Computed values

## dissociation of adsorbed Zr(CH3) into Zr(CH2)* and H* on Al-terminated ZrAl3(110) (D0₂₃ structure)
rev-vdW-DF2 results
remark: this method puts whole depositions too far uphill
reaction energy (each species adsorbed separately): 0.13 eV

## PH_ads → H_ads + P_ads on CoSi2(110), Co/Si-terminated
r2SCAN+rVV10//rev-vdW-DF2 results
remark: not checked against measurements
reaction energy (each species adsorbed separately): -0.58 eV

## hfac* + NH3* → Hhfac* + NH2* on Ir(100), Hhfac: hexafluoroacetylacetone (enol), hfac: hexafluoroacetylacetonate
r2SCAN+rVV10//rev-vdW-DF2 results
remark: not checked against measurements
reaction energy (each species adsorbed separately): -0.26 eV

## H-covered Si(001)-2×1 with rebonded SB steps, reaction H* + H* → H2(g) (recombinative desorption) at the two atoms of the upper terrace's last dimer (Si-H and Ge-H), 4.73 nm² cell
r2SCAN+rVV10 results
remark: not checked against measurements
reaction energy (to the separated products): 1.80 eV
reaction energy (to the adsorbed products, before desorption): 1.76 eV
desorption energy of the gaseous product: 0.04 eV

## HCOOH* → HCO* + OH* on (CH3)3CN/Mo(110) ((CH3)3CN precoverage = 1.7 nm⁻²), 1.75 nm² cell
rev-vdW-DF2 results
remark: not checked against measurements
reaction energy (each species adsorbed separately): -1.52 eV

## reaction N2H4* → 2 NH2* on Rh(111) precovered with 1.3 hfac per nm², 1.57 nm² cell, hfac: hexafluoroacetylacetonate
rev-vdW-DF2 results
remark: not checked against measurements
reaction energy (each species adsorbed separately): -1.17 eV

## clean ZnS(110) in the B3 (zinc-blende) structure, etch step *SH + *SH → *S + H2S(g) (H2S forming from SH and a neighbouring SH; once the site has reacted with 2 HBr), 1.22 nm² cell
r2SCAN+rVV10 results
remark: not checked against measurements; other bonds change too; the initial surface may have a lower form
reaction energy (to the separated products, at the best site found): 0.71 eV

## the reaction C2H2* → 2 CH* on Si-terminated Mo3Si(110) precovered with 11.8 N per nm², 1.35 nm² cell
rev-vdW-DF2 results
remark: not checked against measurements; the surface itself rearranges; the layer rearranges into a higher form than its reference, and a lower one may exist; the layer has a lower arrangement that the search missed; may include a further rebuilding of the surface
reaction energy (each species adsorbed separately): -0.66 eV

## elementary step HCHO* → HCO* + H* on EtCp-covered Ru(0001) (1.9 EtCp nm⁻²), 1.59 nm² cell
optB88-vdW//rev-vdW-DF2 results
remark: not checked against measurements; an adsorbed state may be short-lived
reaction energy (each species adsorbed separately): -0.30 eV

## Si(100)-(2×1), with one F on each dimer atom, etch step F(g) → F (on the site's neighbour Si), with the surface's Si-Si parted (the first reaction of F• near the Si-Si back bond of (*Ge)(*Si)(*SiF)SiF; Ge in place of one of the site's Si neighbours), 1.18 nm² cell
RPBE//r2SCAN+rVV10 results
remark: not checked against measurements
reaction energy (from the separated reactants to the product): -3.04 eV

## non-crystalline GeS2, reaction S-S + HCl → S-Cl + H-S of one molecule with one S-S bond, at one 2.06 Å bond picked for a low transition state, with the attacked S bonded to 1 S and 1 Ge, and the leaving S to 2 S at an angle of 107° to the bond
PBE0-D3(BJ) on r2SCAN+rVV10 geometries results
remark: the same calculation in r2SCAN+rVV10 missed its lab check on reaction energies; a learned potential made the glass
reaction energy (from the free gas and the empty glass, negative if favourable): 0.92 eV

## anatase TiO2(001) with a terminal hydroxyl coverage of 4.7 OH/nm², reaction O-H* + Si2Cl6 → O-Si(SiCl3)Cl2* + HCl (first ligand exchange; SiCl3 = trichlorosilyl), 1.28 nm² cell
HSE06-D3(BJ)//r2SCAN+rVV10 results
remark: not checked against measurements; other bonds change too
reaction energy (from the separated reactants to the separated products): -0.26 eV
reaction energy (from the separated reactants to the adsorbed products, before desorption): -0.31 eV
desorption energy of the gaseous product: 0.05 eV

## the reaction HfH(NH2)(Cp)* → Hf(NH2)(Cp)* + H* on Hf/N-terminated HfN(100)
RPBE//rev-vdW-DF2 results
remark: this method puts whole depositions too far uphill
reaction energy (each species adsorbed separately): 0.51 eV

## otherwise H-passivated Ge(001)-2×1 surface, reaction Si3H8(g) → Si2H5* + SiH3* (dissociative adsorption; Si2H5 goes to the Ge atom and SiH3 to the Sn atom) at the two atoms of one dimer (bare Ge and bare Sn), 2.56 nm² cell
RPBE//r2SCAN+rVV10 results
remark: not checked against measurements; one fragment hasn't reached its own site; other bonds change too
reaction energy (from the separated reactants to the product): 0.83 eV

## hydrogenated amorphous silicon carbide (a-SiC:H, 42 at.% H, Si40C44H60 cell), reaction Si-CH3 + CH3OH → Si-OCH3 + CH4 of one molecule with one Si-CH3 bond, at one 1.89 Å bond picked as typical, with the attacked Si bonded to 4 C, and the leaving C to 3 H and 1 Si at angles of 111°, 111° and 112° to the bond
r2SCAN+rVV10 results
remark: this method missed its lab check on reaction energies; the glass is a bond-switching model
reaction energy (from the free gas and the empty glass, with the by-product removed to the gas, negative if favourable): -1.18 eV

## the reaction HI* → H* + I* on Al/Ir-terminated IrAl(110) precovered with 4.9 I per nm², 1.02 nm² cell
rev-vdW-DF2 results
remark: not checked against measurements
reaction energy (each species adsorbed separately): -1.00 eV